DFT results

monoclinic SbAsS₂I₂ (P2₁/m, no. 11) (2/2 SL) was studied in WC (remark: doubtful: it includes the strain energy of another functional's geometry), where its formation energy from the elements equals -0.36 eV/atom.
A 2D sheet of BiSbSeTe₂ (parallel bilayer, Te-on-Se stacking) was studied in r2SCAN+rVV10 (remark: doubtful), where its E_vac − E_CBM equals 4.37 eV.